Computed values

We ran r2SCAN meta-GGA on H at an interstitial site neighboring an As substitutional in germanium (Ge) (at the measured lattice, charge 0, C3v symmetry, local vibrational mode: the highest of 2, mainly a stretch of Ge-H) (remark: the cell may be too small) and found that its anharmonic fundamental wavenumber without mode coupling is 1680 cm^-1, its first-overtone band position including anharmonicity is 3273 cm^-1, its anharmonic fundamental frequency with H replaced by D is 1212 cm^-1, its anharmonic isotopic frequency ratio ν_H/νD is 1.386 and its relative frequency shift due to anharmonicity Δν_anh/ν_harm is -5.1 %.
We ran r2SCAN meta-GGA on H at an interstitial site neighboring a Ti vacancy defect in rutile (titanium dioxide) (charge -3, Cs symmetry, local vibrational mode: the highest of 2, mainly a stretch of O-H) (remark: the perfect host has unstable modes in r2SCAN) and found that its anharmonic fundamental wavenumber without mode coupling is 3422 cm^-1, its first-overtone band position including anharmonicity is 6650 cm^-1, its anharmonic fundamental frequency with H replaced by D is 2527 cm^-1, its anharmonic isotopic frequency ratio ν_H/νD is 1.354 and its relative frequency shift due to anharmonicity Δν_anh/ν_harm is -5.1 %.